Calculated properties

IrRu5NbTa in #25 | AM05 | N(E) within ~0.2 eV of E_F: 1.024 states/eV per atom
TiNbC2 in #123, in the HfTiC2 lattice | r²SCAN+SOC | N(E) within ~0.2 eV of E_F: 0.334 states/eV per atom | mean Fermi velocity ⟨v_F⟩: 6.300 10⁵ m/s
Ge5Si11 in Pm, +2% biaxial strain in the (010) plane, other dimensions held | r²SCAN0 | calculated lowest direct bandgap: 1.865 eV
2H-SiC in #186, +1% axial strain along [0001] at fixed cross-section | MACE-MPA-0+D3(BJ) (machine-learned potential) | strain energy E_s: 1.923 meV atom⁻¹ | σ (uniaxial, tension positive): 5.800 GPa
GaCuAsCl in #160 | PBE+D3(BJ) (remark: doubtful) | N(E) within ~0.2 eV of E_F: 0.444 states/eV per atom
LiCuBr2 in P-4m2, -0.75% biaxial strain in the (001) plane | GW (G₀W₀@PBE) | calculated E_g: 3.14 eV
CrTl3F6 in #225 | PBE+U | atomic volume: 19.4 A^3/atom
AlSc4N5 in #166 | PBEsol | calculated density: 4.345 g/cm3 | mean nearest-neighbour distance: 2.186 Å | unit-cell parameter a: 3.109 Å | lattice parameter c: 37.90 Å | average distance from the Al site to its 6 nearest neighbors: 2.118 Å
Sn4Ni4AuAg in #6, uniaxially strained by +1.2% along [010] | LDA | unit-cell parameter a: 5.226 Å | cell parameter along the b axis: 4.264 Å | lattice parameter c: 7.269 Å | calculated density: 10.40 g/cm3 | mean nearest-neighbour distance: 2.542 Å | shortest Ni–neighbor distance in the first coordination shell: 2.461 Å
AsSbSe2Te in #160 | LDA (remark: doubtful: the gap is so narrow that the bands may be inverted) | m_e*: 0.21 m0
Ge4S2SeTe in #6, uniaxially strained by -2% along [100] | rev-vdW-DF2 | atomic volume: 23.5 A^3/atom
PdPt3Ti4Si8 in #6 | PET-OMat-S (machine-learned potential) (remark: without LO-TO splitting) | highest optical phonon frequency at Γ: 442 cm^-1
Bi2TlRbO4 in #5 | SevenNet-0+D3(BJ) (machine-learned potential) (remark: without LO-TO splitting) | highest optical phonon frequency at Γ: 523 cm^-1
PbCaTe2 in #123 | PW91 | m_e*: 0.14 m0
In3BiPAs3 in #38 | PBE+D3(BJ) | N(E) within ~0.2 eV of E_F: 0.225 states/eV per atom
ZnSiN2 in P3m1 | PBE | m_e*: 0.21 m0
PtSnS3Se, two-dimensional structure, uniaxially strained by +6% along a shortest lattice vector, transverse dimensions unchanged | PBEsol | calculated lowest direct bandgap: 1.355 eV
VHfSe2Te2, two-dimensional structure, uniaxially strained by +2% along a shortest lattice vector | HSE06 (remark: doubtful: this k-mesh is coarse for a metal) | work function φ: 5.82 eV
Y2ScGaAlN5 in Cm, +1.5% uniaxial strain along [100] | B3LYP | calculated E_g: 2.51 eV
Zn2Cd2S3Se in #156 | SevenNet-0 (machine-learned potential) | elastic stiffness constant C44: 13.42 GPa | polycrystalline Poisson's ratio ν (Hill average): 0.362 | longitudinal acoustic velocity (polycrystalline average): 4.173 km s⁻¹ | polycrystalline transverse sound velocity: 1.941 km s⁻¹ | θ_D from elastic constants: 225.9 K
Cu2FI in #156 | PBEsol (remark: doubtful) | lattice parameter c: 5.313 Å
HfZrTi2S8 in P422 | MACE-MPA-0 (machine-learned potential) | formation energy per atom: -1.15 eV/atom
NbVCN in #156 | PET-OMat-S (machine-learned potential) (remark: without LO-TO splitting) | highest optical phonon frequency at Γ: 694 cm^-1
AlInPSb in #160, uniaxially strained by +2% along [11-20] | MACE-MPA-0+D3(BJ) (machine-learned potential) (remark: without LO-TO splitting) | highest optical phonon frequency at Γ: 425 cm^-1
Mn4GaAlB4 in Cmmm, +2% biaxial strain in the (010) plane | MACE-MPA-0 (machine-learned potential) | strain energy E_s: 8.144 meV atom⁻¹ | mean in-plane normal stress in the tension-positive convention: 6.978 GPa
ReMo2WS8 in #25, uniaxially strained by +3% along [100] | GFN1-xTB (tight binding) (remark: doubtful: it relaxed to a cell whose proportions differ from the given one's by over 8%) | N(E) within ~0.4 eV of E_F: 0.205 states/eV per atom | strain energy E_s: 5.518 meV atom⁻¹ | σ (uniaxial, tension positive): 3.438 GPa
SnTeClI in #8 | PBE+D3(BJ) | N(E) within ~0.4 eV of E_F: 0.220 states/eV per atom
Ga2SrSe4 in #66, +1.2% (010) biaxial strain | LDA | m_e*: 0.35 m0
TiPdTe2S2 in P2/m | r2SCAN | N(E) within ~0.2 eV of E_F: 0.405 states/eV per atom
AlGaAg2O4 in #164 | PBEsol | lowest optical phonon frequency at Γ (imaginary shown as negative): 40.91 cm^-1 | average electronic part of the relative permittivity: 6.091 | directionally averaged long-wavelength refractive index: 2.468 | Δn (n_e − n_o): -0.164
Ni2Co3Si10 in #71, shear strain of +1.2% between the [001] and [100] directions | PBE (remark: doubtful: the average over energy may be far from the value at the Fermi level itself, and can even change the other way) | N(E) within ~0.4 eV of E_F: 0.223 states/eV per atom
Co5Pt2Cu in P3m1 | PET-OMat-S (machine-learned potential) | lowest optical phonon frequency at Γ (imaginary shown as negative): 43.19 cm^-1